Computed values

InAl11O17 (P63/mmc, No. 194) by DFT-PBEsol => lowest optical phonon at the zone centre (negative if imaginary) 35.97 cm⁻¹, mean electronic relative permittivity 3.270, long-wavelength refractive index (mean over directions) 1.808, birefringence (extraordinary less ordinary index) 0.023
Nb2HfO6 (C2/c, No. 15) by MACE-MPA-0 (machine-learned potential) => lowest optical phonon at the zone centre (negative if imaginary) 62.14 cm⁻¹
Li2YAsO4 (P2/m) by MACE-MPA-0 (machine-learned potential) => lowest optical phonon at the zone centre (negative if imaginary) -271.5 cm⁻¹
Hf3WO8 (P-4m2) by SevenNet-0 (machine-learned potential) => lowest optical phonon at the zone centre (negative if imaginary) 20.45 cm⁻¹
Cd2CoSn (P63/mmc) by SevenNet-l3i5 (machine-learned potential) => lowest optical phonon at the zone centre (negative if imaginary) 40.81 cm⁻¹
Fe2Co7Ni3 (Cm, No. 8) by EAM (force field) => lowest optical phonon at the zone centre (negative if imaginary) 88.19 cm⁻¹
Mg6InAl (P4/mmm) by PET-OMAD-S (machine-learned potential) => lowest optical phonon at the zone centre (negative if imaginary) 89.88 cm⁻¹
Rh2Pd7 (Fmmm, No. 69) by SevenNet-l3i5 (machine-learned potential) => lowest optical phonon at the zone centre (negative if imaginary) 96.80 cm⁻¹
Mn3Fe3PtCo (P4mm) by PET-OMat-S (machine-learned potential) => lowest optical phonon at the zone centre (negative if imaginary) 112.0 cm⁻¹
MnNi5Cu2 (I4/mmm, No. 139) by MACE-MPA-0 (machine-learned potential) => lowest optical phonon at the zone centre (negative if imaginary) 135.9 cm⁻¹
ZnSiO3 (R32, No. 155), -1.5% equibiaxial strain in (0001), other strain components zero by DFT-PBEsol => lowest optical phonon at the zone centre (negative if imaginary) 97.84 cm⁻¹, mean electronic relative permittivity 3.836, long-wavelength refractive index (mean over directions) 1.959, birefringence (extraordinary less ordinary index) -0.039; vs lab value: unstrained ZnSiO3 (amorphous): refractive index = 1.65 (at 589 nm)
Mg5RhAg (P4/mmm, No. 123) by PET-OMAD-S (machine-learned potential) => lowest optical phonon at the zone centre (negative if imaginary) 85.66 cm⁻¹
In2Tl2Al3P7 (R3m, No. 160) by SevenNet-0 (machine-learned potential) => lowest optical phonon at the zone centre (negative if imaginary) 28.45 cm⁻¹
In2GeF6 (C2/m, No. 12) by PET-OMat-S (machine-learned potential) => lowest optical phonon at the zone centre (negative if imaginary) 33.34 cm⁻¹
NaTlZn2P2 (P-3m1, No. 164) by PET-OMat-S (machine-learned potential) => lowest optical phonon at the zone centre (negative if imaginary) 39.74 cm⁻¹
C6H2B2Cl2O4 (P-1), at 6 GPa by HSE06+D3 => lowest optical phonon at the zone centre (negative if imaginary) 103.6 cm⁻¹